{"formula": "monoclinic H2CdSiO4", "sg": "Pm", "xc": "DFT-PBEsol", "mass density [g/cc]": 5.248, "mean nearest-neighbor separation [Å]": 1.385, "cell parameter a [Å]": 4.504, "lattice constant b [Å]": 2.884, "unit-cell parameter c [Å]": 5.035, "conventional-cell β [deg]": 92.39}
{"formula": "Ge2Al2S5", "sg": "P-3m1", "xc": "rev-vdW-DF2", "mass density [g/cc]": 3.480, "mean nearest-neighbor separation [Å]": 2.519, "cell parameter a [Å]": 3.625, "unit-cell parameter c [Å]": 15.07, "average S-site bond length (first coordination sphere) [Å]": 2.581}